the reaction SiH4* → SiH3* + H* on Ir(211) precovered with 1.6 acac per nm², 1.82 nm² cell, acac: acetylacetonate
functional: rev-vdW-DF2
remark: this method missed its lab check on clean surfaces' barriers; the layer has a lower arrangement that the search missed; counts from the reactant's rearranged layer; the search may have missed a lower arrangement of the layer; the saddle is mainly another motion than the bond's breaking; further bonds break past the saddle
TS energy vs. gas-phase reactant: 0.19 eV